Computed values

[WC] KNa2SbS2Se2 [Fmm2, no. 42] (remark: doubtful: it includes the strain energy of another functional's geometry): energy of mixing from Na3SbS2Se2 and K3SbS2Se2 in the Fmm2 structure = -14.10 meV/atom
[GGA-PBEsol] K2NaSbS2Se2 [Fmm2, no. 42] (remark: doubtful: the cell and its end members may not have kept one structure): energy of mixing from Na3SbS2Se2 and K3SbS2Se2 in the Fmm2 structure = -1.973 meV/atom